Relaxed structures from a DFT study of the gas-phase protolysis Sn(CH3)3F + HF → Sn(CH3)2F2 + CH4

They can include metastable forms and fragments. Learned potentials proposed many of the starting structures.

The reactants' complex (3 C, 2 F, 10 H and 1 Sn atoms, singlet), relaxed in ωB97X-D3(BJ):
16
pbc="F F F"
Sn 0.215 -0.125 -0.049
C 0.334 1.984 -0.065
H 0.322 2.368 -1.096
H 1.258 2.319 0.427
H -0.531 2.387 0.479
C -1.545 -0.956 -0.87
H -2.41 -0.547 -0.33
H -1.635 -0.706 -1.937
H -1.536 -2.05 -0.761
C 2.012 -1.154 -0.484
H 2.832 -0.752 0.127
H 1.893 -2.224 -0.262
H 2.275 -1.042 -1.547
F -0.007 -0.512 1.89
F -2.135 0.77 2.203
H -1.343 0.241 2.276
